formula & system & method & remark & isotropic ²⁷Al HFCC [MHz] & ²⁷Al dipolar hyperfine coupling b (A$_∥$ = a$_{iso}$ + 2b) [MHz] \\
\hline
wurtzite aluminum nitride & Sc incorporated on the Al sublattice paired with a vacant Al site, charge -1, spin 1, about Cs symmetry, nucleus: Al with 4 N at 1.87 to 1.89 Å, 1.89 Å from the atom with the most spin, mean of 2 alike & PBEsol on HSE06 geometries & the isotropic part lacks core polarization & -9.76 & 0.57 \\
sapphire (alumina) & Ca incorporated on the Al sublattice paired with Cl incorporated on the O sublattice, charge +1, spin 1/2, about C1 symmetry, nucleus: Al with 6 O at 1.80 to 2.04 Å, 2.01 Å from the atom with the most spin & hybrid DFT (HSE06) & the isotropic part lacks core polarization & -13.6 & 0.62 \\